Simulation summary

When the carbon interstitial complexed with substitutional carbon in diamond cubic elemental silicon (#227) (charge -1, spin 1/2, about C2v symmetry, nucleus: Si with 4 Si at 2.34 to 2.35 Å, 4.43 Å from the atom with the most spin, mean of 4 alike) is calculated with HSE06 (remark: the isotropic part lacks core polarization), the principal ²⁹Si hyperfine value (smallest in size) is -5.44 MHz, the principal ²⁹Si hyperfine value (middle in size) is -5.61 MHz and the principal ²⁹Si hyperfine value (largest in size) is -9.55 MHz.